DFT results

Calculations on the Ga(OH)₂ + F⁺ + 2e⁻ channel in the electron ionization of gas-phase GaF(OH)₂ with B2GP-PLYP-D3(BJ)//ωB97X-D3(BJ) (remark: not checked against measurements) yield a thermochemical threshold energy at 0 K of 22.72 eV. With HSE06 hybrid DFT, we obtain for C on O's site in monoclinic ZrO2 (P21/c) (charge +2, spin 1, on the O site with 3 Zr at a mean 2.09 Å, about C1 symmetry, nucleus: O with 4 Zr at 2.13 to 2.32 Å, 2.58 Å from the atom with the most spin) (remark: this charge is never the stable one; the ground state is unsure) a net p spin on the atom (in its PAW sphere) of 0.024 electrons. Calculations on MoOCl₃ adsorbed on Mo(110) with an O precoverage of 5.3 nm⁻² (cell cross-section 1.12 nm^2) with optB88-vdW//rev-vdW-DF2 (remark: the same calculation in rev-vdW-DF2 missed its lab check on clean surfaces; it may split as it lands; an adsorbed state may be short-lived) yield a change in adsorption energy from the clean surface (positive if weaker) of 1.07 eV. Calculations on the reaction [C5H7O2]* + Zr(NMe2)4 → NMe2* + [C5H7O2]Zr(NMe2)3* (Zr(NMe2)4 = tetrakis(dimethylamido)zirconium) at a full inhibitor layer of acetylacetone (enol) (bound by Hacac → C5H7O2* + ½ H2; 3.4 per nm²) on bare TiN(100) (1.78 nm² cell, gas at 10 Pa) with transition-state theory on rev-vdW-DF2//r2SCAN+rVV10 (remark: not checked against measurements; from a constrained structure, not a true saddle; its electronic state is in doubt; the final products' energy is unknown; with estimated vibrations) yield a log10 of the net rate per site in s⁻¹, ignoring competing reactions (150 °C) of -51.1, a log10 of the net rate per site in s⁻¹, ignoring competing reactions (250 °C) of -42.8 and a log10 of the net rate per site in s⁻¹, ignoring competing reactions (350 °C) of -37.1. With r2SCAN+rVV10, we obtain for the etch step (*O)SnF3 + HCl(g) → *OH + SnClF3(g) (HCl breaking the last Sn-O back bond; once the site has reacted with 2 HF; Sn in place of the reacting Si atom; the site also has a dative bond to *OH) on α-cristobalite SiO2(101) with 4.9 single silanols per nm² (1.63 nm² cell) a change in the cell's outward dipole (after the step, with any gaseous product gone, from the surface before the step) of 0.63 e Å. Calculations on the second intermediate in the aqueous cleavage of the Sn-O bond of Sn(OH)3-OSi(OH)3 (a cluster model of a silicate of Sn) by HF2⁻ (3 further explicit waters, etchant at 1 mol/L, a path on which the metal first binds the new group; at this point: with the bond whole and a new group other than water on the metal) with ωB97M-V/SMD//B3LYP-D4 yield a Sn-O Wiberg bond order (bond to the leaving group) of 0.53, an intrinsic atomic orbital charge on the central Sn of 2.01 e and an intrinsic atomic orbital charge on the leaving O of -1.05 e. With scalar-relativistic ωB97M-V, we obtain for the Al + W system (two neutral atoms in free space) (lowest-lying state found, measured from the free-atom dissociation limit) (remark: not checked against measurements; lacks spin-orbit coupling, which matters here) an interaction energy (1.5 Å apart) of 13.27 eV, an interaction energy (1.6 Å apart) of 8.629 eV, an interaction energy (1.8 Å apart) of 3.089 eV, an interaction energy (2 Å apart) of 0.396 eV, an interaction energy (2.2 Å apart) of -1.283 eV and an interaction energy (2.4 Å apart) of -2.018 eV. Calculations on low-density a-InGaZnO₄ containing one V_O, ρ = 4.75 g cm⁻³ (number of atoms: 168, sample index: 3) with HISS (remark: a learned potential made the glass; not checked against measurements) yield a long-range migration barrier from the deepest site (charge +2) of 1.64 eV. With harmonic transition-state theory on RPBE//rev-vdW-DF2, we obtain for the reaction Cu(acac)2* → Cu(CH3C(O)CHC(CH2)O)(acac)* + H* on Al-terminated θ-CuAl2(001) precovered with 3.8 CH3 per nm² (1.83 nm² cell, acac: acetylacetonate) (remark: the surface itself rearranges; it may split as it lands; the search may have missed a lower arrangement of the layer; may be too fast, as any rise to the separated fragments isn't counted) a log10 of the forward rate constant in s⁻¹ (200 °C) of 1.6, a log10 of the forward rate constant in s⁻¹ (300 °C) of 3.5 and a log10 of the forward rate constant in s⁻¹ (400 °C) of 4.8. With r2SCAN on r2SCAN+rVV10 geometries, we obtain for the reaction As-Se + H2O → As-OH + H-Se of one molecule with one As-Se bond in amorphous As2Se3 (at one 2.43 Å bond picked as typical, with the attacked As bonded to 3 Se, and the leaving Se to 2 As at an angle of 98° to the bond) (remark: the same calculation in r2SCAN+rVV10 missed its lab check on reaction energies; a learned potential made the glass) a reaction energy (from the free gas and the empty glass, negative if favourable) of 0.90 eV. Calculations on a vacancy of O in monoclinic HfO2 (P21/c) (charge -2, spin 1, on the O site with 4 Hf at a mean 2.20 Å, about C1 symmetry, nucleus: Hf with 6 O at 2.10 to 2.26 Å, with the most spin) with r2SCAN on HSE06 geometries (remark: the ground state is unsure) yield a net spin on the atom (in its Voronoi cell) of 0.362 electrons. With rev-vdW-DF2, we obtain for the reaction Ru(chd)* → Ru(cyclo[CH2CHCHCHCHCH])* + H* on Ru(10-15) (chd: 1,3-cyclohexadiene) (remark: this method missed its lab check) an activation barrier from the adsorbed reactant of 0.28 eV.